Computed values

Within ωB97M-V/SMD//B3LYP-D4, the first transition state in the aqueous cleavage of the Si-Si bond of Si(SiH3)3-SiH3 (a cluster model of silicon) by OH⁻ with N(CH3)4⁺ (3 further explicit waters, etchant at 1 mol/L, its parts already together, associative path; at this point: Si-O forms) is found to have a Si–Si(leaving group) Wiberg bond index of 0.96, an intrinsic atomic orbital (IAO) charge on the Si center of 0.09 e, an IAO charge q(Si) of the leaving atom of 0.39 e and a Si-O Wiberg bond order (forming bond) of 0.23.
the earliest first-order saddle point in the aqueous HF2⁻ cleavage of the Si-Si linkage of SiH(SiH3)2-SiH3, a cluster representing silicon (1 further explicit water, etchant at 1 mol/L, associative path; at this point: Si-F forms) was studied in ωB97M-V/SMD//B3LYP-D4, where its Si–Si(leaving group) Wiberg bond index equals 0.97, its intrinsic atomic orbital (IAO) charge on the Si center equals 0.26 e, its IAO charge q(Si) of the leaving atom equals 0.38 e and its Si-F Wiberg bond order (forming bond) equals 0.18.